Simulation summary

We ran BEEF-vdW on RhScBaO6 (space group P312, no. 149) and found that its computed band gap Eg is 0.00 eV. When In4NSb3 (space group P3m1) is calculated with TM, the computed band gap Eg is 0.00 eV. When Y2MgTe4 (space group R-3m, no. 166) (with the lattice vectors of MgBi2Te4) is calculated with DD-r²SCANH, the computed band gap Eg is 2.02 eV. We ran TASK on GaCuBeSe3 (space group Cc, no. 9) (biaxially strained by -0.5% in the (001) plane) and found that its computed band gap Eg is 1.87 eV. When BaSCl (space group C2/m) is calculated with HSE, the computed band gap Eg is 3.20 eV. When UCsO3Br (space group P21/m, no. 11) (+3% [010] uniaxial strain, lateral dimensions fixed) is calculated with HSE, the computed band gap Eg is 3.52 eV. We ran HISS on cubic perovskite BiAlO3 (space group Pm-3m, no. 221) and found that its computed band gap Eg is 3.49 eV. When C2H3AuClN (space group P21/m) (at 1 GPa) is calculated with evGW0@r²SCAN, the computed band gap Eg is 5.61 eV. When CdHg3Se2Te2 (space group R3m, no. 160) is calculated with SCAN0, the computed band gap Eg is 0.50 eV. When RhYH6 (space group R-3m, no. 166) is calculated with HSE, the computed band gap Eg is 1.91 eV. We ran evGW0@r²SCAN on SiGe5N8 (space group Pm) (+1.8% shear strain between [001] and [010]) and found that its computed band gap Eg is 4.83 eV. We ran HSE on thortveitite-type magnesium pyroarsenate (space group C2/m, no. 12) (uniaxial [010] strain of -1%) and found that its computed band gap Eg is 5.41 eV. We ran HSE on Sb4SeTe5 (space group Imm2) (at 1.5 GPa) and found that its computed band gap Eg is 0.00 eV. We ran r²SCAN on Ge2S3H2 (space group R-3) and found that its computed band gap Eg is 2.89 eV. When YGaI2Cl2 (space group P-1) (+1% biaxial strain in the (001) plane) is calculated with GGA-PBEsol, the computed band gap Eg is 1.67 eV. We ran PBE0-1/3 on C4H5IN2O (space group P-1, no. 2) and found that its computed band gap Eg is 6.04 eV.